Calculated properties

At the DFT (r2SCAN) level, polar orthorhombic Hf0.5Zr0.5O2 (space group Pca2_1) with 12.5% of the cations replaced by Ga and 12.5% by Nb (all stresses relaxed to zero, one SQS model Hf12Zr12Ga4Nb4O64, homogeneous (not domain-wall) switching with polar and spacer layers swapped) (remark: not checked against measurements; another path to the same state is lower) shows a polarisation switching barrier of 16.1 meV per formula unit.